Simulation summary

## WTiO4 [P21212], (100) surface, 9.3 Å film
HSE06 hybrid DFT results
theoretical smallest direct gap: 1.007 eV

## GeCr₂VSeS₅ [#1]
DFT (PBEsol) results
density of states within about 0.4 eV of the Fermi level: 0.420 states/eV per atom
spin polarisation near the Fermi level: 60.00 %
largest spin moment on one atom: 2.598 μB
energy of mixing from GeCr2VSe6 and GeCr2VS6 in the R3 structure: 9.655 meV/atom

## Zr3Cu4Si4 [C2/m], W substituting for Zr (12-fold site), 1 in 9
TASK results
density of states within about 0.4 eV of the Fermi level: 0.374 states/eV per atom

## La₅Pb₃Se [#193], V_{Pb} (q = 0), 36-atom supercell
r2SCAN meta-GGA results
mean outward shift of the defect site's first shell of neighbours: 0.019 Å
largest shift of a host atom: 0.136 Å